{"formula": "a-In-Zn-O (cation ratio In:Zn = 1:3)", "case": "Zn atom (bonded to 4 O; 3.97 Å from the defect) at interstitial H (charge -1; as a hydroxyl; nearest metals Zn at 2.4 Å, Zn at 2.4 Å, Zn at 2.7 Å, Zn at 2.8 Å and Zn at 2.9 Å)", "xc": "r2SCAN", "remark": "such values missed their lab check; a learned potential made the glass; it may ionize in a larger cell; metals trap two of the electrons, and in HSE06 such forms are almost never as stable as charge +1; includes a lasting rearrangement of the glass", "⁶⁷Zn C_Q [MHz]": 19.1, "asymmetry parameter of the nuclear quadrupole interaction": 0.48}
{"formula": "a-Ga-Zn-O (cation ratio Ga:Zn = 1:1)", "case": "Zn atom (bonded to 5 O at 1.95 to 2.30 Å), melt-quench model no. 4, without defects", "xc": "HSE06 on r2SCAN geometries", "remark": "such values missed their lab check; a learned potential made the glass", "⁶⁷Zn C_Q [MHz]": 32.0}
{"formula": "a-In-Zn-O (cation ratio In:Zn = 1:5)", "case": "Zn atom (neighbours O at 1.89 and 1.89 Å; H at 1.60 Å; nearest metal Zn at 2.81 Å; 1.6 Å from the defect) at an O vacancy holding two H (charge 0; as two H on metals; the missing O was bonded to 2 In and 2 Zn; nearest metals Zn at 1.9 Å, In at 2.2 Å, In at 2.5 Å, Zn at 2.7 Å and Zn at 3.6 Å)", "xc": "LAK on r2SCAN geometries", "remark": "such values missed their lab check; a learned potential made the glass", "⁶⁷Zn C_Q [MHz]": 55.5, "asymmetry parameter of the nuclear quadrupole interaction": 0.27}
{"formula": "amorphous phase of In-Ga-Zn-O with 2:1:3 cation stoichiometry", "case": "Zn atom (bonded to 4 O; 3.93 Å from the defect) at an O vacancy holding two H (charge +2; as one H on metal and a hydroxyl; the missing O was bonded to 4 In; nearest metals In at 2.2 Å, In at 2.2 Å, In at 2.5 Å, Zn at 3.0 Å and In at 3.1 Å)", "xc": "HSE06 on r2SCAN geometries", "remark": "such values missed their lab check; a learned potential made the glass; includes a lasting rearrangement of the glass", "⁶⁷Zn C_Q [MHz]": -13.2}
{"formula": "low-density non-crystalline InGaZnO4 (mass density 5.53 g/cm³)", "case": "Zn atom (bonded to 5 O; 3.84 Å from the defect) at two interstitial H from a split H2 (charge 0; as one H on metal and a hydroxyl; the metals nearest to either H are Zn at 1.6 Å, Ga at 2.4 Å, Zn at 2.5 Å, Ga at 2.6 Å and Zn at 2.7 Å)", "xc": "LAK on r2SCAN geometries", "remark": "such values missed their lab check; a learned potential made the glass", "⁶⁷Zn C_Q [MHz]": -20.9}
{"formula": "amorphous phase of In-Ga-Zn-O with 1:1:4 cation stoichiometry", "case": "Zn atom (bonded to 4 O; 3.25 Å from the defect) at an O vacancy (charge 0; the missing O was bonded to 2 In and 2 Zn; nearest metals In at 1.5 Å, Zn at 1.8 Å, Zn at 2.2 Å, Ga at 3.0 Å and In at 3.1 Å)", "xc": "r2SCAN", "remark": "such values missed their lab check; a learned potential made the glass", "⁶⁷Zn C_Q [MHz]": 39.5, "asymmetry parameter of the nuclear quadrupole interaction": 0.44}
{"formula": "a-In-Zn-O (cation ratio In:Zn = 1:2)", "case": "Zn atom (with a share of the trapped electrons; neighbours O at 1.98, 2.03 and 2.19 Å; nearest metal Zn at 2.60 Å; 1.46 Å from the defect) at an O vacancy with one H 2.9 Å away (charge -1; as H on metal; the missing O was bonded to 4 Zn; the metals nearest to the vacant site are Zn at 1.5 Å, Zn at 1.6 Å, Zn at 1.8 Å, Zn at 2.3 Å and Zn at 3.2 Å)", "xc": "LAK on r2SCAN geometries", "remark": "such values missed their lab check; a learned potential made the glass; it may ionize in a larger cell; metals trap two of the electrons, and in HSE06 such forms are almost never as stable as charge +1; the sign means little, as η is near 1", "⁶⁷Zn C_Q [MHz]": -15.7, "asymmetry parameter of the nuclear quadrupole interaction": 0.99}
{"formula": "a-Ga-Zn-O (cation ratio Ga:Zn = 1:2)", "case": "Zn atom (bonded to 4 O; 3.87 Å from the defect) at an O vacancy (charge +2; the missing O was bonded to 1 Ga and 2 Zn; nearest metals Zn at 1.8 Å, Ga at 1.9 Å, Zn at 2.2 Å, Ga at 3.1 Å and Zn at 3.4 Å)", "xc": "r2SCAN", "remark": "such values missed their lab check; a learned potential made the glass; includes a lasting rearrangement of the glass", "⁶⁷Zn C_Q [MHz]": 20.5, "asymmetry parameter of the nuclear quadrupole interaction": 0.82}
{"formula": "amorphous phase of In-Ga-Zn-O with 2:1:2 cation stoichiometry", "case": "Zn atom (bonded to 4 O; 2.45 Å from the defect) at an O vacancy (charge +2; the missing O was bonded to 1 In and 3 Zn; nearest metals Zn at 1.9 Å, Zn at 2.4 Å, Zn at 2.4 Å, In at 2.6 Å and Zn at 3.1 Å)", "xc": "LAK on r2SCAN geometries", "remark": "such values missed their lab check; a learned potential made the glass", "⁶⁷Zn C_Q [MHz]": -20.1}
{"formula": "amorphous In-Ga-Zn oxide (In:Ga:Zn = 1:4:1)", "case": "Zn atom (bonded to 5 O; 2.64 Å from the defect) at interstitial H (charge +1; as a hydroxyl; nearest metals Ga at 2.3 Å, Ga at 2.4 Å, Zn at 2.5 Å, Zn at 2.6 Å and Ga at 3.1 Å)", "xc": "LAK on r2SCAN geometries", "remark": "such values missed their lab check; a learned potential made the glass", "⁶⁷Zn C_Q [MHz]": 10.2}
{"formula": "amorphous In-Ga-Zn oxide (In:Ga:Zn = 4:1:1)", "case": "Zn atom (bonded to 5 O; 3.63 Å from the defect) at an O vacancy with one H 2.6 Å away (charge -1; as H on metal; the missing O was bonded to 3 In and 1 Zn; the metals nearest to the vacant site are Ga at 1.7 Å, In at 1.7 Å, In at 2.5 Å, In at 2.9 Å and Zn at 3.2 Å)", "xc": "r2SCAN", "remark": "such values missed their lab check; a learned potential made the glass; metals trap two of the electrons, and in HSE06 such forms are almost never as stable as charge +1; the sign means little, as η is near 1", "⁶⁷Zn C_Q [MHz]": -16.5, "asymmetry parameter of the nuclear quadrupole interaction": 0.95}
{"formula": "a-In-Zn-O (cation ratio In:Zn = 1:1)", "case": "Zn atom (bonded to 4 O; 3.95 Å from the defect) at interstitial H (charge -1; as a hydroxyl; nearest metals In at 2.2 Å, Zn at 2.3 Å, Zn at 2.3 Å, Zn at 2.5 Å and Zn at 2.8 Å)", "xc": "HSE06 on r2SCAN geometries", "remark": "such values missed their lab check; a learned potential made the glass; it may ionize in a larger cell; metals trap two of the electrons, and in HSE06 such forms are almost never as stable as charge +1", "⁶⁷Zn C_Q [MHz]": 33.1}
{"formula": "amorphous phase of In-Ga-Zn-O with 1:3:6 cation stoichiometry", "case": "Zn atom (bonded to 4 O; 3.82 Å from the defect) at an O vacancy (charge 0; the missing O was bonded to 1 Ga and 2 Zn; nearest metals Zn at 1.3 Å, Ga at 1.6 Å, Ga at 2.8 Å, Zn at 2.9 Å and Zn at 3.4 Å)", "xc": "HSE06 on r2SCAN geometries", "remark": "such values missed their lab check; a learned potential made the glass", "⁶⁷Zn C_Q [MHz]": -20.3}
{"formula": "a-Ga-Zn-O (cation ratio Ga:Zn = 1:5)", "case": "Zn atom (bonded to 4 O at 1.94 to 2.13 Å) (the lower in coupling of 2 such), melt-quench model no. 3, without defects", "xc": "r2SCAN", "remark": "such values missed their lab check; a learned potential made the glass", "⁶⁷Zn C_Q [MHz]": 28.3, "asymmetry parameter of the nuclear quadrupole interaction": 0.45}
{"formula": "amorphous phase of In-Ga-Zn-O with 1:1:2 cation stoichiometry", "case": "Zn atom (neighbours O at 1.88, 1.89 and 1.95 Å; nearest metal Ga at 2.95 Å; 2.3 Å from the defect) at an O vacancy (charge +2; the missing O was bonded to 1 Ga and 3 Zn; nearest metals Zn at 2.2 Å, Zn at 2.3 Å, Zn at 2.3 Å, Ga at 2.7 Å and Zn at 3.2 Å)", "xc": "r2SCAN", "remark": "such values missed their lab check; a learned potential made the glass", "⁶⁷Zn C_Q [MHz]": 53.4, "asymmetry parameter of the nuclear quadrupole interaction": 0.17}
{"formula": "amorphous phase of In-Ga-Zn-O with 1:3:2 cation stoichiometry", "case": "Zn atom (bonded to 5 O at 1.96 to 2.24 Å), melt-quench model no. 6, without defects", "xc": "HSE06 on r2SCAN geometries", "remark": "such values missed their lab check; a learned potential made the glass", "⁶⁷Zn C_Q [MHz]": -18.7}
{"formula": "a-Ga-Zn-O (cation ratio Ga:Zn = 5:1)", "case": "Zn atom (bonded to 4 O at 1.96 to 2.00 Å), melt-quench model no. 5, without defects", "xc": "r2SCAN", "remark": "such values missed their lab check; a learned potential made the glass", "⁶⁷Zn C_Q [MHz]": -8.5, "asymmetry parameter of the nuclear quadrupole interaction": 0.35}